DFT results

Ca2Cd3Se4Te (space group Cm, no. 8) (+2.25% uniaxial strain along [100], other dimensions held) was studied in optB88-vdW, where its energy relative to the unstrained cell equals 3.572 meV/atom and its uniaxial stress, positive in tension equals 1.864 GPa.